Computed values

Formula & Case & Theory & Remark & ⁶⁷Zn NQCC (C_Q) [MHz] \\
\hline
a-InGaZnO$_4$ at a low density of 5.53 g/cm³ & Zn atom (bonded to 5 O at 1.99 to 2.37 Å), defect-free, quenched sample 8 & LAK on r²SCAN geometries & such values missed their lab check; a learned potential made the glass; the sign means little, as η is near 1 & -14.9 \\